| formula | functional | remark | result |
|---|---|---|---|
| BaSe$_3$(100)/WSe$_2$(0001) | r²SCAN+rVV10 | - | work of separation 0.267 J/m²; shortest distance across 3.10 Å; interface dipole 0.106 eV |
| Be(0001)/SnO(001) | r²SCAN+rVV10 | this method failed a lab check: work of separation | work of separation 0.628 J/m² |
| P63/mmc Ti2GaN(0001) on Pm-3m LaMg(100) | r²SCAN+rVV10 | - | work of separation 2.48 J/m²; shortest distance across 2.84 Å; contact potential 2.37 eV |
| Ag$_3$PS$_4$(110)/ScAlN$_2$(010) [wurtzite (10-10)] | r²SCAN+rVV10 | - | work of separation 1.32 J/m²; shortest distance across 2.16 Å; interface dipole 1.21 eV |
| Tc(10$\bar{1}$1)/TiSi(210), coincidence cell 2 | r²SCAN+rVV10 | - | work of separation 4.62 J/m²; shortest distance across 2.36 Å; contact potential 0.338 eV |
| I4/mmm TiAl3(001) on P-6m2 WC(10-10) | r²SCAN+rVV10 | - | work of separation 4.66 J/m²; shortest distance across 1.96 Å; contact potential -1.17 eV |
| I4/mcm FeSn2(101) on I41/amd Sn(110) | r²SCAN+rVV10 | - | work of separation 1.31 J/m²; shortest distance across 2.70 Å; contact potential -0.281 eV |
| Cr(100)/Au(100) | r²SCAN+rVV10 | - | work of separation 3.66 J/m²; shortest distance across 2.78 Å; contact potential -1.32 eV |
| CuBS$_2$(101)/Rb$_2$PtS$_2$(001) | r²SCAN+rVV10 | - | work of separation 0.364 J/m²; shortest distance across 3.31 Å; interface dipole 2.18 eV |
| CdCN$_2$(01$\bar{1}$2)/hexagonal CdS(10$\bar{1}$0) | r²SCAN+rVV10 | - | work of separation 0.491 J/m²; shortest distance across 2.38 Å; interface dipole -0.829 eV |
| PdCoO$_2$(01$\bar{1}$2)/TmOI(001) | r²SCAN+rVV10 | this method failed a lab check: work of separation | work of separation 0.394 J/m² |
| NbIr(101)/Sr$_2$Sn(100) | r²SCAN+rVV10 | this method failed a lab check: work of separation | work of separation 1.70 J/m² |
| TiSi$_2$(010) (Cmcm)/Au(110), coincidence cell 4 | r²SCAN+rVV10 | - | work of separation 2.86 J/m²; shortest distance across 2.39 Å; contact potential -0.791 eV |
| P4/nmm SmSF(001) on P2/c Lu2WO6(100) | r²SCAN+rVV10 | - | work of separation 1.05 J/m²; shortest distance across 2.37 Å; interface dipole 0.981 eV |
| cubic Rb2PtCl6 (110) on cubic Si (110), lattice match 2 | r²SCAN+rVV10 | - | work of separation 0.626 J/m²; shortest distance across 2.12 Å; interface dipole 0.897 eV |
| V$_3$B$_2$(100)/BeAl$_2$O$_4$(100) | r²SCAN+rVV10 | this method failed a lab check: work of separation | work of separation 3.34 J/m² |
| BaZnO$_2$(10$\bar{1}$0)/InGaO$_3$(0001) | r²SCAN+rVV10 | - | work of separation 2.30 J/m²; shortest distance across 1.78 Å; interface dipole -2.01 eV |
| Fm-3m Al(111) on Fddd TiSi2(111), fit 3 | r²SCAN+rVV10 | - | work of separation 1.73 J/m²; shortest distance across 2.43 Å; contact potential -0.460 eV |
| Hf$_2$S(0001)/Ag(111) | r²SCAN+rVV10 | - | work of separation 3.00 J/m²; shortest distance across 2.75 Å; contact potential 0.0654 eV |
| CdTe(111)B/rhombohedral MoS$_2$(0001) | r²SCAN+rVV10 | - | work of separation 0.333 J/m²; shortest distance across 2.99 Å; interface dipole 0.219 eV |
| ScPtSb(110)/TlCl(110) | r²SCAN+rVV10 | - | work of separation 1.01 J/m²; shortest distance across 2.48 Å; interface dipole 0.382 eV |
| WS$_2$(0001)/B$_6$As(0001), coincidence cell 2 | r²SCAN+rVV10 | - | work of separation 0.266 J/m²; shortest distance across 1.99 Å; interface dipole 0.443 eV |
| Cr$_3$C$_2$(001)/NiSi(001) | r²SCAN+rVV10 | - | work of separation 3.89 J/m²; shortest distance across 1.96 Å; contact potential 0.246 eV |
| TiAl$_3$(112)/YGa$_2$(10$\bar{1}$1) | r²SCAN+rVV10 | - | work of separation 2.23 J/m²; shortest distance across 2.44 Å; contact potential -0.00730 eV |